crystal & symmetry & system & theory & atomic volume [A^3/atom] \\
\hline
BaCa3Al2Nb2O12 & I4mm & - & SevenNet-l3i5 (machine-learned potential) & 12 \\
Heusler MgNi2In & Fm-3m & biaxial ε_∥ = -1.5%, (001) plane & AM05 & 14 \\
Na2H2OSe & Pm & at a pressure of 4 GPa & DFT (LDA) & 13 \\
ZrSiC2 & P3m1 & biaxial ε_∥ = -1.6%, (0001) plane & DFT (PBEsol) & 13 \\